Calculated properties

[rev-vdW-DF2] atomic B adsorbate on the Si-terminated CoSi2 (111) facet, 2.0 B/nm², most stable site: height of B relative to the top atomic plane of the clean surface = 0.24 Å, d_min(B–Si) = 1.97 Å, d_min(B–Co) = 2.24 Å, atoms-in-molecules (AIM) charge of boron = -0.80 e
[rev-vdW-DF2] CH3C(CH2)CH2/Mo(111): smallest bond length between C of the adsorbate and Mo of the surface = 2.20 Å, r_max(C–C), adsorbate-internal bonds = 1.51 Å